r2SCAN+D3(BJ) gives Y$_4$RuCu$_2$Zn(11$\bar{2}$0) surface (R$\bar{3}$m, rhombohedral) (12.2 Å thick film) (remark: doubtful: it includes the strain energy of another functional's geometry) a surface energy of 1.42 J/m2.

PBEsol gives neutral V$_{\mathrm{C}}$ (site 1 of 3) in Hf$_4$TaC$_5$ (R$\bar{3}$m, rhombohedral) (30 atoms/cell) a density of states within about 0.4 eV of the Fermi level of 0.223 states/eV per atom.

r2SCAN predicts that Au$_2$Ag$_7$(10$\bar{1}$0) surface (P$\bar{6}$2m, hexagonal) (13.7 Å thick film) has a surface energy of 0.92 J/m2.

PBEsol predicts that Hf substituting for Nb in NbVSb4 (Cm) (1 in 6) has a density of states within about 0.4 eV of the Fermi level of 0.381 states/eV per atom.

PBEsol predicts that the (110) surface of Mg5Hf3 (P4/mmm) (6.6 Å film) has a work function of 3.62 eV.

HSE06 gives Ga$_{\mathrm{In}}$ in Mg$_6$PtIn$_2$ (P31m, trigonal) (site fraction 1/12) a substitution energy of 0.02 eV.

r2SCAN+D3(BJ) predicts that Zr$_{\mathrm{Nb}}$ (site 2 of 2) in NbS$_3$-I (P$\bar{1}$, triclinic) (25% Zr-doped) has a lattice constant a of 5.020 Å, a lattice constant b of 6.835 Å, a lattice constant c of 9.135 Å, a mean distance from the doped site to its 8 nearest neighbours of 2.624 Å and a change in volume per atom of 1.952 %.

N12 gives Br$_{\mathrm{C}}$ in Sc$_4$C$_3$ (I$\bar{4}$3d, cubic) (site fraction 1/12) a computed gap between filled and empty levels of 0.000 eV.

HSE06 gives neutral B$_{\mathrm{i}}$ in Ta$_3$Ru$_4$Cu (Pmmm, orthorhombic) (32 atoms/cell) a density of states within about 0.4 eV of the Fermi level of 0.352 states/eV per atom.

HSE06 gives Ti$_3$NSe(110) surface (Cmcm, orthorhombic) (12.2 Å thick film) a computed band gap of 0.00 eV.

r2SCAN+rVV10 predicts that Sn$_{\mathrm{Al}}$ (site 3 of 3) in In$_3$Al$_3$PAs$_5$ (R3, rhombohedral) (site fraction 1/6) has a computed widest gap near the Fermi level of 0.863 eV and a computed gap between filled and empty levels of 0.000 eV.

In experiments on Si3N4 (amorphous), the band gap is 5.0 eV (stoichiometric). CAM-B3LYP predicts that beta-Si$_3$N$_4$ has a computed band gap of 9.17 eV.